Calculated properties

With SCAN, we obtain for InAlSb2 (P-4m2) (+4.5% shear strain between [001] and [110]) a lowest optical phonon at the zone centre (negative if imaginary) of 78.54 cm⁻¹.

Calculations on tetragonal PbTiO3 (P4mm) (+0.75% biaxial strain in the (100) plane) with DFT-PBEsol yield a lowest optical phonon at the zone centre (negative if imaginary) of 86.82 cm⁻¹.

With SevenNet-0 (machine-learned potential), we obtain for GaKO₂ (P6₃/mmc) a lowest optical phonon at the zone centre (negative if imaginary) of -125.4 cm⁻¹.

With DFT-PBEsol, we obtain for an isolated sheet of NbS₂ (strained +1% along both in-plane axes) a lowest optical phonon at the zone centre (negative if imaginary) of 211.5 cm⁻¹.

With SevenNet-0 (machine-learned potential), we obtain for HfTaO4 (P21/c) a lowest optical phonon at the zone centre (negative if imaginary) of -32.83 cm⁻¹.

With PET-OMat-S (machine-learned potential), we obtain for CdB₂CGe (Pmn2₁) a lowest optical phonon at the zone centre (negative if imaginary) of 19.53 cm⁻¹.

Calculations on GeSi₃ (P4̄m2) with MACE-MPA-0 (machine-learned potential) yield a lowest optical phonon at the zone centre (negative if imaginary) of 135.5 cm⁻¹.

Calculations on MoCo₂ (P6₃/mmc) with EAM (force field) yield a lowest optical phonon at the zone centre (negative if imaginary) of 40.66 cm⁻¹.